Simulation summary

compound & symmetry & measured & functional & result \\
\hline
LuOCl & Pmmn & - & r2SCAN meta-GGA & mass density 5.81 g/cm^3; energy relative to competing phases 56 meV/atom; E$_{coh}$ per atom 6.11 eV atom⁻¹ \\
AlHF$_{4}$ & #12 & - & r2SCAN meta-GGA & mass density 2.66 g/cm^3; E$_{coh}$ per atom 4.68 eV atom⁻¹ \\
thulium hydroxide (Tm(OH)$_{3}$) & #1 & Tm(OH)3 (P63/m): density = 6.28 g/cm³ & optB86b-vdW & mass density 5.62 g/cm^3 \\
Th$_{2}$NH$_{3}$ & #164 & - & r2SCAN meta-GGA & mass density 10.73 g/cm^3; energy relative to competing phases 90 meV/atom; E$_{coh}$ per atom 4.87 eV atom⁻¹; DOS at the Fermi level 0.15 per eV per atom \\
Cs2TlMnCl6 & R-3m & - & r2SCAN+U & mass density 4.04 g/cm^3; energy relative to competing phases 29 meV/atom; DOS at the Fermi level 0.10 per eV per atom \\
Fe$_{2}$Cu$_{3}$Te$_{2}$O$_{12}$ & #1 & - & r2SCAN meta-GGA & mass density 6.15 g/cm^3; energy relative to competing phases 89 meV/atom; E$_{coh}$ per atom 4.19 eV atom⁻¹ \\
ordered Zr$_{2}$Ge$_{0.5}$Si$_{0.5}$ & #129 & - & r2SCAN meta-GGA & mass density 6.47 g/cm^3; energy relative to competing phases 101 meV/atom; E$_{coh}$ per atom 5.93 eV atom⁻¹; DOS at the Fermi level 0.55 per eV per atom \\
SnLi & #227 & - & r2SCAN meta-GGA & mass density 4.52 g/cm^3; energy relative to competing phases 181 meV/atom; E$_{coh}$ per atom 2.57 eV atom⁻¹; DOS at the Fermi level 0.30 per eV per atom \\